DFT results

When a neutral iridium monovacancy (V_{Ir}) in Ga16 Ir15 (R-3m, No. 166) (μ_Ir at the Ir-rich limit) is calculated with DFT (r2SCAN), the E_form is -0.3 eV.
We ran r2SCAN+rVV10 on a neutral tellurium monovacancy (V_{Te}) in Ga1 La4 Te3 (P2/c, No. 13) (μ_Te at the Te-rich limit) and found that its E_form is 4.7 eV.
We ran DFT (r2SCAN) on a neutral cobalt monovacancy (V_{Co}) in Co1 Ir2 Ta1 (P4/mmm, No. 123) (μ_Co at the Co-rich limit) and found that its E_form is 2.4 eV.
When a neutral copper monovacancy (V_{Cu}) in Al1 Cu3 Hf5 Ir2 Sn4 (Cmc2_1, No. 36) (μ_Cu at the Cu-rich limit) is calculated with DFT (r2SCAN), the E_form is 0.8 eV.